When NiCu2Sn3 (P63/mmc) is calculated with DFT (LDA), the crystal density is 8.77 g/cm^3, the E$_{compound}$ − E$_{competing}$ phases is 2 meV/atom and the D(E$_{F}$) is 0.33 per eV per atom. When cubic RhBe$_{4}$Ga intermetallic (F$\bar{4}$3m) is calculated with DFT-r2SCAN, the crystal density is 6.08 g/cm^3, the E$_{compound}$ − E$_{competing}$ phases is -46 meV/atom, the crystal binding energy relative to isolated atoms is 4.34 eV/atom and the D(E$_{F}$) is 0.09 per eV per atom. When tetragonal SrThSc$_{2}$IrGeN (P4/nmm) is calculated with DFT-r2SCAN, the crystal density is 7.68 g/cm^3, the crystal binding energy relative to isolated atoms is 5.73 eV/atom and the D(E$_{F}$) is 0.31 per eV per atom. We ran r2SCAN+rVV10 on tetragonal mercury cadmium telluride (HgCdTe$_{2}$) (I$\bar{4}$2d) and found that its crystal density is 6.81 g/cm^3, its E$_{compound}$ − E$_{competing}$ phases is 5 meV/atom and its crystal binding energy relative to isolated atoms is 2.10 eV/atom. When cubic actinium indium oxide (Ac$_{3}$InO) (Pm$\bar{3}$m) is calculated with revTPSS, the crystal density is 9.28 g/cm^3 and the D(E$_{F}$) is 0.56 per eV per atom. We ran DFT-r2SCAN on hexagonal HfV$_{2}$O$_{7}$ (hafnium pyrovanadate) (P6$_{3}$/mmc) and found that its crystal density is 3.33 g/cm^3, its E$_{compound}$ − E$_{competing}$ phases is -39 meV/atom and its crystal binding energy relative to isolated atoms is 6.47 eV/atom. When tetragonal Ba$_{2}$ScWO$_{5}$N (I4mm) is calculated with DFT-r2SCAN, the crystal density is 7.09 g/cm^3, the E$_{compound}$ − E$_{competing}$ phases is -2 meV/atom and the crystal binding energy relative to isolated atoms is 6.39 eV/atom. When monoclinic PtBr$_{2}$F$_{2}$ (P2$_{1}$/c) is calculated with rev-vdW-DF2, the crystal density is 6.18 g/cm^3. We ran DFT-r2SCAN on VPt3 (Pm-3m) and found that its crystal density is 17.83 g/cm^3, its E$_{compound}$ − E$_{competing}$ phases is -22 meV/atom, its crystal binding energy relative to isolated atoms is 5.95 eV/atom and its D(E$_{F}$) is 0.95 per eV per atom. When tetragonal Ni$_{6}$GeSi (P4/mmm) is calculated with DFT-r2SCAN, the crystal density is 8.78 g/cm^3, the E$_{compound}$ − E$_{competing}$ phases is 0 meV/atom, the crystal binding energy relative to isolated atoms is 4.90 eV/atom and the D(E$_{F}$) is 0.52 per eV per atom. When cubic La$_{3}$Sb$_{5}$O$_{12}$ (I$\bar{4}$3m) is calculated with DFT-r2SCAN, the crystal density is 5.77 g/cm^3, the E$_{compound}$ − E$_{competing}$ phases is -44 meV/atom and the crystal binding energy relative to isolated atoms is 5.30 eV/atom. When tetragonal YNi$_{6}$Pt$_{24}$Pb intermetallic (P4/mmm) is calculated with DFT-r2SCAN, the crystal density is 18.27 g/cm^3, the crystal binding energy relative to isolated atoms is 5.54 eV/atom and the D(E$_{F}$) is 0.90 per eV per atom.